Calculated properties

1. B2NAs (C2, monoclinic), 2D sheet, 1 monolayer: rev-vdW-DF2 theoretical band gap 1.16 eV
2. Ni6PtMo (Fmmm, orthorhombic): HSE theoretical band gap 0.00 eV
3. Ag5ScY4 (P4/mmm, tetragonal), (1 1 0) surface, film thickness 7.4 Å: r²SCAN theoretical band gap 0.00 eV
4. HgHI (P1, triclinic): HSE06+D3 theoretical band gap 2.38 eV
5. AlNbO4 (C2/c), (010) surface, 10.1 Å film: HSEsol theoretical band gap 4.44 eV
6. Ni2Fe3 (Pmna, orthorhombic), (1 0 0) surface, film thickness 8.0 Å: HSE theoretical band gap 0.00 eV
7. Zn3Cd3S2TeSe3 (Pm, monoclinic): HSE theoretical band gap 1.70 eV
8. Al2GaMg2 (P2/m, monoclinic): DFT-LDA theoretical band gap 0.00 eV